Calculated properties

We ran DFT-r2SCAN on tarbuttite (zinc hydroxyphosphate) and found that its Zn 3d orbital occupancy per atom is 10, its occupied Zn 3d band center relative to the valence band maximum is -4.03 eV, its H 1s orbital occupancy per atom is 0.3, its occupied H 1s band center relative to the valence band maximum is -6.01 eV, its P 3p orbital occupancy per atom is 1.0 and its occupied P 3p band center relative to the valence band maximum is -5.30 eV.
We ran DFT-r2SCAN on LiSi2BO6 (space group #4) and found that its Si 3p orbital occupancy per atom is 0.9, its occupied Si 3p band center relative to the valence band maximum is -4.81 eV, its B 2p orbital occupancy per atom is 1.0, its occupied B 2p band center relative to the valence band maximum is -5.45 eV, its O 2p orbital occupancy per atom is 5.1 and its occupied O 2p band center relative to the valence band maximum is -2.90 eV.
We ran r²SCAN+rVV10 on In2NbCl4F2 (space group C2/m) and found that its Cl 3p orbital occupancy per atom is 5.4, its occupied Cl 3p band center relative to the valence band maximum is -4.03 eV, its F 2p orbital occupancy per atom is 5.5 and its occupied F 2p band center relative to the valence band maximum is -6.20 eV.
When CsTiVF6 (space group #74) is calculated with r²SCAN+U, the Cs 5p orbital occupancy per atom is 6.0, the occupied Cs 5p band center relative to the valence band maximum is -9.85 eV, the Ti 3d orbital occupancy per atom is 2.0, the occupied Ti 3d band center relative to the valence band maximum is -4.75 eV, the V 3d orbital occupancy per atom is 3.4 and the occupied V 3d band center relative to the valence band maximum is -1.10 eV.
We ran DFT-r2SCAN on sodium barium orthovanadate (NaBaVO4) (space group #63) and found that its Ba 5p orbital occupancy per atom is 5.9, its occupied Ba 5p band center relative to the valence band maximum is -10.15 eV, its V 3d orbital occupancy per atom is 3.0, its occupied V 3d band center relative to the valence band maximum is -2.82 eV, its O 2p orbital occupancy per atom is 5.0 and its occupied O 2p band center relative to the valence band maximum is -1.77 eV.
When BaRh2AsP (space group #63) is calculated with DFT-r2SCAN, the As 4p orbital occupancy per atom is 3.9, the arsenic 4p band centre (filled states only, Fermi level at zero) is -4.06 eV, the P 3p orbital occupancy per atom is 3.7 and the phosphorus 3p band centre (filled states only, Fermi level at zero) is -4.67 eV.
We ran r²SCAN+rVV10 on Rb2NaGeBr5 (space group #36) and found that its Rb 4p orbital occupancy per atom is 6.0, its occupied Rb 4p band center relative to the valence band maximum is -10.17 eV, its Ge 4s orbital occupancy per atom is 1.9, its occupied Ge 4s band center relative to the valence band maximum is -6.60 eV, its Ge 4p orbital occupancy per atom is 1.6 and its Br 4p orbital occupancy per atom is 5.6.
When CsGaSn2F8 (space group #2) is calculated with DFT-r2SCAN, the Sn 5s orbital occupancy per atom is 1.6, the occupied Sn 5s band center relative to the valence band maximum is -3.47 eV, the Sn 5p orbital occupancy per atom is 0.9, the occupied Sn 5p band center relative to the valence band maximum is -3.56 eV, the F 2p orbital occupancy per atom is 5.6 and the occupied F 2p band center relative to the valence band maximum is -3.99 eV.
When RaBe2P2 (space group #139) is calculated with DFT-r2SCAN, the P 3p orbital occupancy per atom is 4.2 and the occupied P 3p band center relative to the valence band maximum is -2.68 eV.
We ran DFT-r2SCAN on LaIrAs (space group I41md) and found that its La 5d orbital occupancy per atom is 2.0, its lanthanum 5d band centre (filled states only, Fermi level at zero) is -2.80 eV, its La 4f orbital occupancy per atom is 0.2, its lanthanum 4f band centre (filled states only, Fermi level at zero) is -1.77 eV, its Ir 5d orbital occupancy per atom is 8.1 and its iridium 5d band centre (filled states only, Fermi level at zero) is -2.50 eV.
We ran DFT-r2SCAN on Ca3Ag8Ga3 (space group #71) and found that its Ag 4d orbital occupancy per atom is 9.8, its silver 4d band centre (filled states only, Fermi level at zero) is -5.07 eV, its Ga 4s orbital occupancy per atom is 1.5, its gallium 4s band centre (filled states only, Fermi level at zero) is -6.17 eV, its Ga 4p orbital occupancy per atom is 2.6 and its gallium 4p band centre (filled states only, Fermi level at zero) is -2.97 eV.
When double perovskite Ba2LuRuO6 is calculated with DFT-r2SCAN, the Ru 4d orbital occupancy per atom is 5.6, the occupied Ru 4d band center relative to the valence band maximum is -4.19 eV, the O 2p orbital occupancy per atom is 5.0 and the occupied O 2p band center relative to the valence band maximum is -2.61 eV.
We ran DFT-r2SCAN on CuAu6Sn (space group #123) and found that its Sn 5p orbital occupancy per atom is 2.9 and its tin 5p band centre (filled states only, Fermi level at zero) is -4.24 eV.
When RhSbS (space group #61) is calculated with DFT-r2SCAN, the Rh 4d orbital occupancy per atom is 8.2, the occupied Rh 4d band center relative to the valence band maximum is -2.43 eV, the Sb 5s orbital occupancy per atom is 1.6, the occupied Sb 5s band center relative to the valence band maximum is -9.12 eV, the Sb 5p orbital occupancy per atom is 3.0 and the occupied Sb 5p band center relative to the valence band maximum is -3.29 eV.
We ran r²SCAN+U on Na2LiMnCl6 (space group #1) and found that its Mn 3d orbital occupancy per atom is 5.0, its occupied Mn 3d band center relative to the valence band maximum is -3.77 eV, its Cl 3p orbital occupancy per atom is 5.6 and its occupied Cl 3p band center relative to the valence band maximum is -1.84 eV.
When V12PtGa3 (space group Pmmm) is calculated with DFT-r2SCAN, the V 3d orbital occupancy per atom is 4.0, the vanadium 3d band centre (filled states only, Fermi level at zero) is -1.56 eV, the Pt 5d orbital occupancy per atom is 8.7, the platinum 5d band centre (filled states only, Fermi level at zero) is -4.92 eV, the Ga 4s orbital occupancy per atom is 1.2 and the gallium 4s band centre (filled states only, Fermi level at zero) is -7.33 eV.